zinc blende Ge0.5Si0.5, barium replacing silicon (BaSi) | DD-RSH-CAM (remark: not converged with the cell's size; a charge may not be stable; unreliable, as a larger cell changes the relaxation energy greatly) | average phonon energy ⟨ħω⟩ for hole trapping at a defect of charge -1: 21 meV
diamond cubic silicon [Fd-3m], substitutional iridium (IrSi) | HSE06 (remark: unreliable, as a larger cell changes the relaxation energy greatly) | mean phonon energy of the q → q − 1 electron-capture transition with q = +1: 36 meV
diamond-cubic germanium, substitutional potassium (KGe) | DD-RSH-CAM (remark: an unsure finite-size correction; a charge may not be stable; not converged with the cell's size; unreliable, as a larger cell changes the relaxation energy greatly; this method missed its lab check on levels) | average phonon energy ⟨ħω⟩ for hole trapping at a defect of charge -2: 17 meV